Computed values

antipolar orthorhombic (Pbca) HfO2 with Sc on 6.25% of the cation sites, compensating vacancies on 1.56% of the O sites and uncompensated vacancies on 3.12% of the O sites, stress-free, one quasi-random Hf30Sc2O61 cell
functional: r²SCAN+rVV10
remark: not checked against measurements
energy relative to the polar Pca21 phase: -15.4 meV per formula unit

gas-phase dissociative ionization e⁻ + ZrCl3(OiPr) → ZrCl3⁺ + OiPr + 2 e⁻
functional: ωB97M-V//ωB97X-D3(BJ)
remark: not checked against measurements
thermochemical threshold energy at 0 K: 12.95 eV

CaRu₂Ge₂ (I4/mmm), r2SCAN-optimized geometry
functional: r²SCAN
product ρλ of resistivity and mean free path (constant mean free path, along a): 19.6 ×10⁻¹⁶ Ω m²
product ρλ of resistivity and mean free path (constant mean free path, along c): 40.7 ×10⁻¹⁶ Ω m²
product ρλ of resistivity and mean free path (constant mean free path, from the conductivity's mean over directions): 23.7 ×10⁻¹⁶ Ω m²

single Pt adatom on a WSe₂ monolayer
functional: HSE06//r²SCAN+rVV10
remark: the same calculation in r2SCAN+rVV10 missed its lab check on barriers
hopping diffusion barrier in the easiest direction: 0.543 eV

TS for the homogeneous vapor-phase exchange of ligands that converts MoO₂Br₂ and BCl₃ into MoO₂BrCl and BBrCl₂, step 2 of 2 along the singlet reaction coordinate
functional: ωB97X-D3(BJ)
magnitude of the imaginary frequency: 116 cm-1
total Hirshfeld charge on the first reactant's atoms: 0.12 e

hcp cobalt metal, substitutional palladium dopant
functional: GGA-PBEsol
local moment on the solute: 0.3 μB
change in the total moment from the defect: -1.1 μB

silanol-terminated SiO₂(101) in the α-cristobalite structure, α_OH = 4.9 OH/nm² (single silanols only), reaction Ge-O-H* + HfCl4 → Ge-O-HfCl3* + HCl (next cycle's ligand exchange; following O-H* + GeCl4 → O-GeCl3* + HCl and then O-GeCl3* + H2O → O-GeCl2(OH)* + HCl and then O-GeCl2(OH)* + H2O → O-GeCl(OH)2* + HCl and then O-GeCl(OH)2* + H2O → O-Ge(OH)3* + HCl; the grafted Ge is bonded to one O of the surface), 1.63 nm² supercell
functional: rev-vdW-DF2//r²SCAN+rVV10
remark: not checked against measurements
adsorption energy before reaction (negative if bound): -1.18 eV
reaction energy (from the separated reactants to the separated products): -0.17 eV
reaction energy (from the separated reactants to the separated products, at the best site found): -0.44 eV
reaction energy (from the separated reactants to the adsorbed products, before desorption): -0.58 eV
desorption energy of the gaseous product: 0.41 eV

AlEt3 adsorbed on Si(100)-(2×1), with one Cl on each dimer atom, molecular adsorbate, areal density 0.85 nm⁻²
functional: rev-vdW-DF2//r²SCAN+rVV10
remark: not checked against measurements; counts from the monomer, though the vapour can be largely dimers; at best metastable, as a reacted form is lower in r2SCAN+rVV10
adsorption energy (negative if bound): -0.51 eV

c-boron nitride, lanthanum on the boron site, charge-neutral
functional: r²SCAN + T-matrix and Boltzmann transport
remark: this method missed its lab check
lattice thermal conductivity at 300 K (1e17 defects/cm³): 807 W/(m K)
lattice thermal conductivity at 300 K (1e18 defects/cm³): 768 W/(m K)
lattice thermal conductivity at 300 K (1e19 defects/cm³): 600 W/(m K)
lattice thermal conductivity at 300 K (1e20 defects/cm³): 245 W/(m K)
lattice thermal conductivity at 300 K (1e21 defects/cm³): 56.6 W/(m K)

the reaction Ni(iPr-amd)2* → Ni(iPr-amd)* + iPr-amd* on Ni/Si-terminated NiSi(111), iPr-amd: N,N'-diisopropylacetamidinate
functional: RPBE//rev-vdW-DF2
remark: this method puts whole depositions too far uphill
reaction energy (each species adsorbed separately): -3.08 eV

the reaction Hf(HCl)(NH2)Cl3* → Hf(NH2)Cl3* + HCl* on Hf/N-terminated HfN(100)
functional: harmonic transition-state theory on RPBE//rev-vdW-DF2
remark: the program warned about an electronic state; freeing the products takes more than this barrier; a reactant or product has no intact minimum
log10 of the forward rate constant in s⁻¹ (200 °C): 12.1
log10 of the forward rate constant in s⁻¹ (300 °C): 12.2
log10 of the forward rate constant in s⁻¹ (400 °C): 12.2

gas-phase electron-impact dissociative ionization SiOBr + e⁻ → Br⁺ + SiO + 2e⁻
functional: PBE0-D3(BJ)//ωB97X-D3(BJ)
remark: not checked against measurements
thermochemical threshold energy at 0 K: 13.21 eV